First-principles data

Task: estimate the SCAN result for RbKAg2Se2 (P-3m1).
Answer: theoretical smallest direct gap 0.438 eV